At the r²SCAN+SOC level, CoTiSi (space group #189) (remark: doubtful: the average over energy may be far from the value at the Fermi level itself, and can even change the other way) shows a mean density of states in a window of roughly ±0.2 eV centred on EF of 0.655 states/eV per atom.
According to PBEsol, InPdMg2 (space group #123) has a mean density of states in a window of roughly ±0.2 eV centred on EF of 0.319 states/eV per atom, an average Fermi velocity of 10.07 10⁵ m/s, a modulus of rigidity (Hill average) of 24.36 GPa, a Young's modulus (Voigt–Reuss–Hill average) of 65.91 GPa, an unscreened plasma energy averaged over polarisation directions of 7.338 eV and an unscreened plasma energy in the basal plane of 7.173 eV.
At the r²SCAN+SOC level, ZnPt2ScLa (space group #119) shows a mean density of states in a window of roughly ±0.2 eV centred on EF of 0.638 states/eV per atom.
According to vdW-DF-C09, MoZrN (space group #157) has a mean density of states in a window of roughly ±0.2 eV centred on EF of 0.372 states/eV per atom.
At the r2SCAN level, LaIrCuZn (space group R3m) shows a mean density of states in a window of roughly ±0.2 eV centred on EF of 0.484 states/eV per atom, an average Fermi velocity of 4.415 10⁵ m/s, a modulus of rigidity (Hill average) of 31.04 GPa, a Young's modulus (Voigt–Reuss–Hill average) of 83.62 GPa, a C11 of 150.1 GPa and a C12 of 72.11 GPa.
According to HSE06, Ru2MnTi (space group #123) has a mean density of states in a window of roughly ±0.2 eV centred on EF of 0.366 states/eV per atom, a spin polarization near EF of 47.40 % and a maximum spin magnetic moment on a single atom of 3.986 μ_B.
According to TM, Mo3Nb2 (space group #166) (at 4 gigapascals) has a mean density of states in a window of roughly ±0.2 eV centred on EF of 0.566 states/eV per atom.
At the HISS level, Zr3C2 (space group #160) shows a mean density of states in a window of roughly ±0.2 eV centred on EF of 0.497 states/eV per atom.